[r²SCAN+rVV10//rev-vdW-DF2] Zn(C2H5)2F* + MoO2F* → MoO2(C2H5)F* + Zn(C2H5)F* on Mo(110) (remark: this method puts whole depositions too far uphill; a bond is so stretched that an adsorbate may be little more than its pieces): energy change of the surface reaction, each species adsorbed on its own = -0.12 eV
[RPBE//rev-vdW-DF2] dissociation RuO(Me-amd)* → RuO* + Me-amd* on the Ru(10-11) surface, Me-amd: N,N'-dimethylacetamidinate (remark: this method puts whole depositions too far uphill): energy change of the surface reaction, each species adsorbed on its own = -0.20 eV